barium tin titanium oxide Ba3SnTi2O9 (Cmmm, #65) by PBEsol (remark: doubtful) => effective mass of electrons 1.46 mₑ
lead oxide Pb2O3 (P2_1/c, #14), +3.6% uniaxial strain along [100], other dimensions held by PBEsol => effective mass of electrons 1.34 mₑ
ordered InGa0.5Al0.5O3 (Cm, #8), +2% biaxial strain in the (001) plane by LDA => effective mass of electrons 0.20 mₑ
HfLaNO2 (Pmma, #51) by PBE => effective mass of electrons 0.58 mₑ
ordered Na0.5Li0.5TaO3 (R32, #155), +4.5% uniaxial strain along [1-100] by PBE => effective mass of electrons 0.53 mₑ
LaYAl2O6 (I-42m), +1.6% uniaxial strain along [100], other dimensions held by PBEsol => effective mass of electrons 0.65 mₑ
ordered Li0.8Na0.2F (I4/mmm, #139) by PBE => effective mass of electrons 0.85 mₑ
ordered Sn0.5Ge0.25Si0.25O2 (P2, #3) by r2SCAN => effective mass of electrons 0.26 mₑ
H-LaBO3, +2% uniaxial strain along [001] by PBEsol => effective mass of electrons 1.81 mₑ
Sn3PO4F3 (R3), +1.6% uniaxial strain along [1-100], other dimensions held by PBE (remark: doubtful) => effective mass of electrons 0.84 mₑ
tin zirconium selenide SnZrSe4 (I-4, #82), +1% biaxial strain in the (001) plane by GLLB-SC => effective mass of electrons 0.62 mₑ
CdSn3O4 (P4mm) by rev-vdW-DF2 => effective mass of electrons 0.95 mₑ
ordered Cs1.5K0.5AgBi (Pm, #6) by PBE => effective mass of electrons 0.18 mₑ
yttrium scandium indium nitride YSc2InN4 (I4/mmm, #139), +4.5% shear strain between [110] and [001] by PBEsol => effective mass of electrons 0.30 mₑ
Al3P2As (Cc, #9) by r2SCAN (remark: doubtful) => effective mass of electrons 0.32 mₑ
scandium lutetium aluminum oxide ScLuAl2O6 (P2_1/c, #14) by rVV10 => effective mass of electrons 0.46 mₑ
niobium vanadium sulfide NbVS5 (Pmn2_1, #31) by PBE+U => effective mass of electrons 0.76 mₑ
ordered LiTa0.5Nb0.5O3 (R3, #146), +1.6% biaxial strain in the (0001) plane by mBJ (remark: doubtful) => effective mass of electrons 1.95 mₑ
ordered ScIn0.5Ga0.5O3 (R3, #146) by r2SCAN => effective mass of electrons 0.43 mₑ
cubic SrZrO3 (Pm-3m), +1% biaxial strain in the (111) plane by PBE => effective mass of electrons 0.51 mₑ
magnesium cadmium oxide Mg2CdO3 (Immm, #71), +3% biaxial strain in the (001) plane, other dimensions held by PBEsol => effective mass of electrons 0.23 mₑ
InKClBr (P4mm, #99) by PBE => effective mass of electrons 0.34 mₑ
TiHfZrSr3O9 (Amm2, #38), -1.5% biaxial strain in the (100) plane by r2SCAN => effective mass of electrons 0.76 mₑ
copper sulfide Cu2S (P4_32_12, #96), -1% uniaxial strain along [110] by PBEsol => effective mass of electrons 0.29 mₑ